| Crystal | System | Theory | Remark | Length of the breaking C-H bond in the transition state [Å] | Imaginary frequency of the transition state (magnitude, rigid slab) [1/cm] | Total net Bader charge of the adsorbed species in the TS geometry [e] | ZPVE correction to the forward barrier height [eV] |
|---|---|---|---|---|---|---|---|
| the reaction cyclo[CH(O)CHCHCHCH]* → cyclo[CCHCH(O)CHCH]* + H* on Rh(100) | - | rev-vdW-DF2 | - | 1.70 | 793 | -0.72 | -0.20 |
| reaction Cu(Me-amd)* → Cu(CH3NC(CH3)NCH2)* + H* on Al-terminated θ-CuAl2(001) precovered with 2.2 Me-amd per nm² | 1.83 nm² cell, Me-amd: N,N'-dimethylacetamidinate | rev-vdW-DF2 | the layer has a lower arrangement that the search missed; the surface itself rearranges; the layer rearranges into a higher form than its reference, and a lower one may exist | 2.13 | 327 | -2.17 | -0.19 |
| the reaction C2H6* → C2H5* + H* on Mo/Si-terminated tetragonal MoSi2(110) | - | rev-vdW-DF2 | - | 1.71 | 693 | -0.49 | -0.14 |
| the reaction CH3N(CH3)CH2CH2* → CH3N(CH3)CHCH2* + H* on Al-terminated Ni2Al3(10-11) | - | rev-vdW-DF2 | the barrier may be too low, as DFT didn't follow the whole path | 1.77 | 387 | -0.80 | -0.18 |
| reaction cyclo[C(CH3)CH2CH2CHCH]* → MeCpH* + H* on Al-terminated D023-ZrAl3(110) | MeCpH: 1-methylcyclopentadiene | rev-vdW-DF2 | - | 1.63 | 834 | -0.94 | -0.20 |
| elementary step CH<sub>3</sub>OH* → CH<sub>2</sub>OH* + H* on Ir(111) precovered with 1.9 cyclopentadienyl groups per nm² | periodic surface cell of 1.61 square nanometres | rev-vdW-DF2 | the layer has a lower arrangement that the search missed | 1.53 | 781 | 0.03 | -0.12 |
| decomposition of chemisorbed or physisorbed CH<sub>3</sub>C(CH<sub>2</sub>)NCCHN to surface-bound CH<sub>3</sub>C(CH)NCCHN and H on Co/Si-terminated CoSi<sub>2</sub>(110) | - | rev-vdW-DF2 | - | 1.70 | 572 | -2.65 | -0.12 |
| conversion of the ethyl ligand to ethylidene, Ru(C2H5)Cp(CO)2* → Ru(CH3CH)Cp(CO)2* + H*, on Ru(10-15) bearing 8.9 NH per nm² | periodic surface cell of 1.69 square nanometres | rev-vdW-DF2 | - | 1.48 | 762 | -1.10 | -0.18 |